When O on C's site in 4H-SiC (space group P63mc) (4H polytype, hexagonal (h) C site, charge +1, 1 unpaired electron, no free-carrier scattering, 1e20 defects/cm³, averaged over directions) is calculated with r2SCAN + T-matrix and Boltzmann transport (remark: this method missed its lab check on dopants that give free carriers; the defect's scattering is probably a little low; leaves out scattering by the defect's spin or reorientation), the loss of lattice thermal conductivity (LTC) at 300 K is 51 % and the 300 K thermal resistivity rise due to defects is 2.4 m K/kW.